DFT results

With hybrid DFT (HSE06), we obtain for a Sr_{Pb} center in clausthalite (PbSe) a nearest-neighbor Sr-Se distance (charge state 0) of 3.07 Å and a displacement of Sr from the lattice site in charge state 0 of 0.00 Å.

Calculations on a carbon vacancy close to the interface between a SiO2 overlayer and 4H-SiC(1-100) (4H-SiC region, 2.1 Å from interface no. 2, 4 Si in the site's first coordination shell) with DFT (r2SCAN) (remark: one site in one model; the defect moves or rebonds away from this site; the same calculation in HSE06 missed its lab check) yield an E(+2/+1) − EV in terms of the 4H-SiC valence band edge of 1.19 eV and an E(+1/0) − EV in terms of the 4H-SiC valence band edge of 1.91 eV.